Calculated properties

Task: estimate the DFT (r2SCAN) result for monoclinic Gd₂IrO₆ (P2/c).
Answer: cell volume per atom 13.0 Å³ per atom

Q: What does DFT (r2SCAN) give for tetragonal Hf₃N₈Sc₄ (I4/mmm)?
A: The shear modulus μ is 161 GPa and the Young's modulus E is 386 GPa.

Q: What does r2SCAN+rVV10 give for rhombohedral Hf₂PS₂ (R-3m)?
A: The ΔHf is -1.63 eV per atom.

Q: What does DFT (r2SCAN) give for the (100) surface of Cr2Be3Si (P4332)?
A: The surface energy is 2.38 J/m^2.

Task: estimate the r2SCAN+D4 result for TiMoTe4 (Pmn21).
Answer: crystallographic density Dx 6.56 g/cm^3 and total DOS at the Fermi energy 0.463 per eV per atom

Task: estimate the DFT (r2SCAN) result for orthorhombic AlC₂Nb₄ (Cmcm).
Answer: K0 215 GPa

Q: What does DFT (r2SCAN) give for tetragonal As₂CaNi₄ (P4₂/mnm)?
A: The ΔHf is -0.54 eV per atom.

Task: estimate the DFT (r2SCAN) result for helium at an interstitial site (Heᵢ) in monoclinic N₆Sc₂Zr₃ (C2/m).
Answer: change in total magnetization of the cell upon insertion of one He atom 0.00 Bohr magnetons

Q: What does DFT (r2SCAN) give for La2ScTiGe2 (Immm)?
A: The ΔHf is -0.76 eV per atom.

Task: estimate the DFT (r2SCAN) result for tetragonal Ag₂SiSrTe₄ (I-42m).
Answer: ΔHf -0.57 eV per atom

Q: What does DFT (r2SCAN) give for the (100) surface of K3Ba(CN2)(OCN)3 (P1)?
A: The surface energy is 0.30 J/m^2.

Q: What does hybrid DFT (HSE06) give for double perovskite Ba₂MgO₆U?
A: The calculated Eg (direct) is 3.95 eV.

Task: estimate the DFT (r2SCAN) result for tetragonal BNiPr (P4/nmm).
Answer: ΔHf -0.38 eV per atom

Task: estimate the DFT (r2SCAN) result for trigonal Co₂₂Pa₅Sn₃ (P3m1).
Answer: cell volume per atom 14.3 Å³ per atom

Q: What does DFT (r2SCAN) give for orthorhombic Ir₄Pt₄TaW₃ (Amm2)?
A: The crystallographic density Dx is 20.95 g/cm^3, the signed distance to the hull of all other phases (positive above) is 126 meV atom⁻¹, the E_coh per atom is 7.28 eV per atom and the total DOS at the Fermi energy is 0.55 per eV per atom.

Q: What does r2SCAN+rVV10 give for δ-hafnium nitride?
A: The Wulff-averaged surface energy is 2.13 J/m^2, the percentage of total facet area from the dominant form in the equilibrium morphology is 61 %, the flatness of the Wulff construction is 1, the elongation of the equilibrium morphology is 1, the sphericity (Wulff construction) is 0.89 and the nanoparticle formation energy (size 5 nm) is -1.763 eV per atom.